Computed values

Crystal	Symmetry	Theory	Result
La2Au3Al4Si	P-4m2	DFT-r2SCAN	plasma frequency 4.11 eV; rms Fermi velocity 6.08 ×10⁵ m/s; resistivity times mean free path 18.6 ×10⁻¹⁶ Ω m²; lowest plasma frequency 2.93 eV; highest plasma frequency 4.58 eV; resistivity times mean free path along best axis 15.2 ×10⁻¹⁶ Ω m²
K2Ni3Se4	Fmmm	r2SCAN shifted to the HSE06 gap	calculated onset above band gap 0.47 eV; onset of direct absorption at 10 per μm 2.48 eV; direct absorption at 589 nm 1.2 per μm; efficiency of an ideal solar cell 0.5 μm thick by direct absorption 16.1 %